{"formula": "Na3CuOTe", "sg": "I4mm", "xc": "r2SCAN meta-GGA", "high-frequency dielectric constant": 3.78, "minimum optical vibrational frequency [1/cm]": 77, "maximum zone-center phonon frequency with LO-TO splitting [1/cm]": 664, "frequency of Na vibrating in phase with its periodic images [1/cm]": 171}
{"formula": "ZnTi2SnO6", "sg": "P-3", "xc": "r2SCAN meta-GGA", "high-frequency dielectric constant": 5.20, "lowest zone-centre optical mode frequency [1/cm]": 46, "maximum zone-center phonon frequency with LO-TO splitting [1/cm]": 758, "average frequency of the IR-active modes [1/cm]": 257}
{"formula": "Rb2GeIBr3", "sg": "Cm", "xc": "r2SCAN meta-GGA", "high-frequency dielectric constant": 4.10, "lowest zone-centre optical mode frequency [1/cm]": 30, "maximum zone-center phonon frequency with LO-TO splitting [1/cm]": 188, "average frequency of the IR-active modes [1/cm]": 57}
{"formula": "BaNb2O6", "sg": "C2/m", "xc": "r2SCAN meta-GGA", "high-frequency dielectric constant": 4.10}
{"formula": "BiPS4", "sg": "P-1", "xc": "r2SCAN meta-GGA", "high-frequency dielectric constant": 6.69}
{"formula": "ZrCl4", "sg": "Fdd2", "xc": "r2SCAN meta-GGA", "high-frequency dielectric constant": 3.52}
{"formula": "CaHgO2", "sg": "R-3m", "xc": "HSE06 hybrid DFT", "high-frequency dielectric constant": 3.60, "lowest zone-centre optical mode frequency [1/cm]": 121, "maximum zone-center phonon frequency with LO-TO splitting [1/cm]": 748}
{"formula": "MgSnF6", "sg": "R-3", "xc": "r2SCAN meta-GGA", "high-frequency dielectric constant": 2.08}
{"formula": "Ra2ZnF6", "sg": "Fm-3m", "xc": "HSE06 hybrid DFT", "high-frequency dielectric constant": 2.43, "lowest zone-centre optical mode frequency [1/cm]": -58, "maximum zone-center phonon frequency with LO-TO splitting [1/cm]": 454}
{"formula": "LiBiS2", "sg": "R-3m", "xc": "r2SCAN meta-GGA", "high-frequency dielectric constant": 8.66, "lowest zone-centre optical mode frequency [1/cm]": 56, "maximum zone-center phonon frequency with LO-TO splitting [1/cm]": 332, "average frequency of the IR-active modes [1/cm]": 57}
{"formula": "PbBiO2Br", "sg": "Cmcm", "xc": "HSE06 hybrid DFT", "high-frequency dielectric constant": 5.27, "lowest zone-centre optical mode frequency [1/cm]": 59, "maximum zone-center phonon frequency with LO-TO splitting [1/cm]": 562}
{"formula": "Ti2O3(CNO)2", "sg": "C2/m", "xc": "r2SCAN meta-GGA", "high-frequency dielectric constant": 4.81}
{"formula": "LiSr2CuP2", "sg": "Pmmn", "xc": "r2SCAN meta-GGA", "high-frequency dielectric constant": 8.54, "lowest zone-centre optical mode frequency [1/cm]": 84, "maximum zone-center phonon frequency with LO-TO splitting [1/cm]": 459}
{"formula": "Li2HfN2", "sg": "P-3m1", "xc": "r2SCAN meta-GGA", "high-frequency dielectric constant": 6.43, "minimum optical vibrational frequency [1/cm]": 192, "maximum zone-center phonon frequency with LO-TO splitting [1/cm]": 701, "refractive index for light polarised along the slowest principal axis": 2.69, "maximum principal value of the hafnium Born effective charge tensor [e]": 6.01}
{"formula": "TlInSe2", "sg": "P2/m", "xc": "r2SCAN meta-GGA", "high-frequency dielectric constant": 12.96}
{"formula": "CsBiTi2O6", "sg": "P4/mmm", "xc": "r2SCAN meta-GGA", "high-frequency dielectric constant": 4.32}